Zr3Co4Ge4 (Immm) by r2SCAN -> formation enthalpy -0.60 eV/atom
RbReO4 (#88), +3% (100) biaxial strain, out-of-plane dimension fixed by HSE06 -> theoretical smallest direct gap 5.846 eV